Simulation summary

compound & system & theory & remark & result \\
\hline
diffusion of the Si self-interstitial along the Σ5 (210)[001] symmetric tilt grain boundary in fluorite NiSi2 & - & r2SCAN & not checked against measurements & ΔE$_{m}$ ([001]) 0.56 eV; ΔE$_{m}$ ([1-20]) 0.56 eV \\
bare Cu(111) & reaction [C6H5S]* + Hf(NMe2)4 → NMe2* + [C6H5S]Hf(NMe2)3 (Hf(NMe2)4 = tetrakis(dimethylamido)hafnium) at a full inhibitor layer of benzenethiol (bound by PhSH → C6H5S* + ½ H2; 5.4 per nm²), less one molecule per cell,, 1.48 nm² cell & r²SCAN+rVV10 & not checked against measurements & E(adsorbed products) − E(separated reactants) 1.22 eV; reaction energy from the separated reactants to the separated products 1.78 eV \\
SiH$_{2}$SiH$_{2}$–MoSi$_{2}$(110) adsorption system (tetragonal substrate, molybdenum/silicon surface termination) & - & RPBE//rev-vdW-DF2 & the same calculation in rev-vdW-DF2 missed its lab check & formation energy with SiH$_{4}$(g) and H$_{2}$(g) as reference states -0.99 eV \\
V_O with 2 N substituting for 2 adjacent O, near the amorphous Al$_{2}$O$_{3}$/amorphous InGaZnO$_{4}$ interface & 1.2 Å into the amorphous Al2O3 from interface 1 & HSE06 & one site in one model & M$_{tot}$ (spin) for charge state +1 1 μ_B; maximum Hirshfeld spin moment on a single atom (N), charge state +1 0.80 μ_B \\
substitutional Sb at a Si dangling-bond site back-bonded to three N atoms near the SiO$_{2}$/Si$_{3}$N$_{4}$ interface & 6.8 Å into the amorphous Si3N4 from interface 1 & HISS & one site in one model; a metastable level in HSE06; the defect moves or rebonds away from this site; the same calculation in HSE06 missed its lab check & thermodynamic charge-state transition energy (-1/-2) measured from the valence band top of amorphous Si$_{3}$N$_{4}$ 3.04 eV \\
a-HfO$_{2}$ with an OH site density of 6.7 sites/nm² & reaction OH* + EtOH → OEt* + H2O (EtOH = ethanol), 1.19 nm² cell, gas at 10 Pa & transition-state theory on HSE06-D3(BJ)//r²SCAN+rVV10 & r2SCAN+rVV10 missed its lab check on sticking probabilities; one patch of a glass that a learned potential made & Arrhenius activation energy of the reaction from the adsorbed state at 250 °C 0.47 eV; base-10 logarithm of the unimolecular rate constant from the adsorbed state in s⁻¹ at 250 °C 8.4; log10(k$_{rev}$/s⁻¹) at 250 °C 9.9; decadic logarithm of the reaction probability per incident molecule at 250 °C -0.1 \\
NH2 adsorbed on bare monoclinic ZrO2(-111) & coverage 0.75 per nm², intact & HSE06-D3//r²SCAN+rVV10 & not checked against measurements & E$_{ads}$ (negative for stable adsorption) -1.17 eV \\
gas-phase dissociative electron attachment e⁻ + Al(SiMe3)Cl2 → AlCl2⁻ + SiMe3 & - & r²SCAN-D4//ωB97X-D3(BJ) & not checked against measurements & thermochemical threshold at 0 K 0.75 eV \\
wurtzite Al0.75Sc0.25N with Zn on 8.33% of the cation sites and O on 8.33% of the anion sites & stress-free, one quasi-random Al32Sc12Zn4N44O4 cell & LDA & - & stiffened longitudinal acoustic velocity along c 8.65 km/s \\
InGaZnO$_{4}$ (amorphous, low density, 4.75 g/cm³) & O atom (neighbours Ga at 1.81 Å (which has 4 O), Zn at 1.89 Å (4 O), Zn at 1.93 Å (4 O)), defect-free, quenched sample 8 & r2SCAN & not checked against measurements; a learned potential made the glass & ΔE$_{B}$(O 1s, initial state) with respect to the pristine-film O average -0.69 eV \\
Gd-doped layered hexagonal GaN (16.7% of cation sites, layers held flat) & clamped to the wurtzite phase's (0001) plane at +1% biaxial strain, one quasi-random Ga40Gd8N48 cell & r²SCAN+rVV10 & - & mean atomic charge of Ga from Bader analysis 1.66 e; mean atomic charge of Gd from Bader analysis 1.90 e; mean atomic charge of N from Bader analysis -1.70 e \\
amorphous phase of In-Ga-Zn-O with 2:1:3 cation stoichiometry & Zn atom (bonded to 4 O; 2.92 Å from the defect) at interstitial H (charge +1; as a hydroxyl; nearest metals Zn at 2.3 Å, Zn at 2.3 Å, Zn at 2.7 Å, Zn at 2.7 Å and Ga at 2.8 Å) & r2SCAN & such values missed their lab check; a learned potential made the glass & ⁶⁷Zn NQCC (C_Q) -17.6 MHz; electric field gradient asymmetry parameter 0.60 \\
SiICH$_{2}$CHCH$_{2}$* → CH$_{2}$CHCH$_{2}$* + SiI* reaction on silicon-terminated IrSi(011) (axes b < a < c) & - & harmonic transition-state theory on optB88-vdW//rev-vdW-DF2 & the same calculation in rev-vdW-DF2 missed its lab check on barriers & log10 of the forward rate constant in s⁻¹ at 200 °C 3.9; log10 of the forward rate constant in s⁻¹ at 300 °C 5.6; log10 of the forward rate constant in s⁻¹ at 400 °C 6.8 \\
the gas-phase dissociative ionization e⁻ + tBuNH2 → tBu⁺ + NH2 + 2 e⁻ & parent molecule: tert-butylamine & B2GP-PLYP-D3(BJ)//ωB97X-D3(BJ) & this method's mean absolute error is over its lab check's limit & thermochemical threshold at 0 K 10.20 eV \\
amorphous Ga2O3 & O vacancy (charge +1; the missing O was bonded to 3 Ga; nearest metals Ga at 1.9 Å, Ga at 2.0 Å, Ga at 2.2 Å, Ga at 3.1 Å and Ga at 3.3 Å) & LAK on r²SCAN geometries & not checked against measurements; a learned potential made the glass; this form is never the stable one in HSE06 & rms EPR linewidth ΔB$_{rms}$ (whole pattern, In, Ga and H hyperfine structure) 110.1 mT; root-mean-square width of the entire electron spin resonance spectrum arising from indium, gallium and hydrogen hyperfine interactions (neglecting the nucleus that broadens it most) 6.4 mT; spin-density participation ratio normalised to a cell of about 180 atoms 0.028 \\
amorphous phase of In-Ga-Zn-O with 3:1:1 cation stoichiometry & 11 O atoms (those within 4 Å of the defect) at an O vacancy (charge 0; the missing O was bonded to 4 In; nearest metals In at 1.9 Å, In at 2.0 Å, In at 2.6 Å, In at 2.6 Å and In at 3.6 Å) & r2SCAN & not checked against measurements; a learned potential made the glass & mean O 1s binding energy shift in the initial-state approximation, relative to the same atoms without the defect 0.10 eV \\